First-principles data

- uzonite (As4S5), (10-1) surface plane: r²SCAN+rVV10 ionization potential (IP) 6.2 eV
- ErTiSi [P4/nmm]: DFT-r2SCAN (remark: 4f moments left out) net magnetic moment μ 0.2 μ_B/atom
- PrTiN2(10-14) surface [#166]: DFT-r2SCAN work function Φ 1.9 eV
- stannite Ag2CdGeSe4: DFT-HSE06 computed lowest direct bandgap 0.88 eV, crystal density 5.58 g/cm3, E_compound − E_competing phases -2 meV/atom
- CaMgF4 [#15]: AFQMC on cohesion (with the RPA's size correction) auxiliary-field QMC cohesive energy E_coh 5.154 eV atom⁻¹, correlation share of E_coh 23 %
- FeGa2Al6 [#189]: PBEsol+DMFT at 600 K with a fixed double counting, paramagnetic DMFT gap in the paramagnetic phase 0.0 eV, correlation-induced mass enhancement calculated with DMFT 1.50, coefficient of the T-linear electronic heat capacity per formula unit in DMFT 15.0 mJ/(mol K²), largest instantaneous local magnetic moment along one axis from DMFT 1.65 μB, maximum persistent local moment μ_loc (one Cartesian component, paramagnetic DMFT) 0.37 μB
- AgAlTe2 [#122]: DFT-HSE06 bulk modulus calculated with the HSE06 hybrid functional 45.4 GPa, shear modulus calculated with the HSE06 hybrid functional 18 GPa, Young's modulus calculated with HSE06 48 GPa
- Au2ZrAl(211) surface [#225]: DFT-r2SCAN work function Φ 4.1 eV
- Co3Al2B2(101) surface [#65]: DFT-r2SCAN surface energy γ 1.8 J/m2
- PrMn2Si2(103) surface [#139]: DFT-r2SCAN surface energy γ 1.2 J/m2
- LaAu3In4(101) surface [#123]: DFT-r2SCAN surface energy γ 0.9 J/m2
- CdGa2GeN4 [#121]: DFT-r2SCAN crystal density 6.48 g/cm3, E_compound − E_competing phases 47 meV/atom, E_coh per atom 4.06 eV atom⁻¹
- Gd3YO6 [#148]: DFT-HSE06 net magnetic moment μ 0.0 μ_B/atom
- 2H-SiC(10-10) surface [#186]: r²SCAN+rVV10 ionization potential (IP) 5.8 eV; vs lab value: SiC (phase not stated): ionisation energy = 6.46 eV (p-type; sum of electron affinity and band gap)
- MnSn2 [I4/mcm]: DFT-r2SCAN shear modulus 42 GPa, elastic modulus 101 GPa
- Ti2Ge [P-62m]: r²SCAN+DMFT at 600 K with a fixed double counting, paramagnetic DMFT gap in the paramagnetic phase 0.0 eV, correlation-induced mass enhancement calculated with DMFT 1.20, coefficient of the T-linear electronic heat capacity per formula unit in DMFT 4.5 mJ/(mol K²), largest instantaneous local magnetic moment along one axis from DMFT 1.62 μB, maximum persistent local moment μ_loc (one Cartesian component, paramagnetic DMFT) 0.13 μB